Calculated properties

[AM05] Cs₃RbH₄Se₄ in P1: formation energy referenced to the P1̄ phases of CsHSe and RbHSe = 2.859 meV/atom